DFT results

Au2Sr8P in P-1, triclinic by r²SCAN => calculated band-gap energy 0.0 eV
Cs2AuZnO in P21/m by HSE => calculated band-gap energy 0.0 eV
CaZrN2 in R-3m by GW (G0W0@r2SCAN) => calculated band-gap energy 1.5 eV
YbRe2O8 in P-3m1 by HSE => calculated band-gap energy 1.1 eV
MgGaN in P4/nmm by HSE => calculated band-gap energy 0.0 eV
AgYCaTe2S in Cmcm, orthorhombic by r2SCAN+rVV10 => calculated band-gap energy 1.1 eV
La6GeP2S3 in C2/m, monoclinic by r2SCAN+rVV10 => calculated band-gap energy 0.0 eV
ordered Sr0.5Ca0.5Au2 in P6/mmm, hexagonal by HSE => calculated band-gap energy 0.0 eV
ScAuLa2Te5 in Cmc21, orthorhombic by HSE => calculated band-gap energy 0.5 eV
WC-type zirconium monotelluride by HSE => calculated band-gap energy 0.0 eV
RbNaTcCl6 in P-31c by HSE => calculated band-gap energy 3.4 eV
RbCe2Br7 in Cmmm by HSE => calculated band-gap energy 4.2 eV
TiCrRhAl in F-43m by HSE => calculated band-gap energy 0.0 eV
Ca3P2S8 in P-3m1, trigonal by HSE => calculated band-gap energy 2.4 eV
PrLaO2Te in I4mm, tetragonal by HSE (remark: 4f levels left out) => calculated band-gap energy 2.6 eV
C15H22O2 in P21, monoclinic by HSE => calculated band-gap energy 4.2 eV